First-principles data

According to r2SCAN+rVV10, La8IrAs3Te4 (R-3m, No. 166) has an occupied Te 5p band center relative to the Fermi level of -3.37 eV.
According to DFT-r2SCAN, Y10Sn4C3 (I4/mmm, No. 139) has an occupied C 2p band center relative to the Fermi level of -2.53 eV.
According to r2SCAN+rVV10, Ag5SiTe6 (C2/m) has an occupied Te 5p band center relative to the Fermi level of -3.03 eV.
At the r2SCAN+rVV10 level, Mg3In4Bi5 (C2/m, No. 12) shows an occupied Bi 6p band center relative to the Fermi level of -2.60 eV.
At the DFT-r2SCAN level, TiInBi (Ima2) shows an occupied Bi 6s band center relative to the Fermi level of -10.95 eV, a 6p orbital population per Bi atom (occupied states) of 3.3 and an occupied Bi 6p band center relative to the Fermi level of -2.82 eV.
According to r2SCAN+rVV10, Tl3MnSn2Te6 (C2/m) has an occupied Sn 5s band center relative to the Fermi level of -6.74 eV, a 5p orbital population per Sn atom (occupied states) of 2.1, a 5s orbital population per Te atom (occupied states) of 1.8, an occupied Te 5s band center relative to the Fermi level of -11.17 eV, a 5p orbital population per Te atom (occupied states) of 4.3 and an occupied Te 5p band center relative to the Fermi level of -2.60 eV.
According to DFT-r2SCAN, Hf4GaC3 (P63/mmc) has an occupied C 2p band center relative to the Fermi level of -3.30 eV.
At the DFT-r2SCAN level, InAs3 (R-3m, No. 166) shows an occupied As 4p band center relative to the Fermi level of -3.03 eV.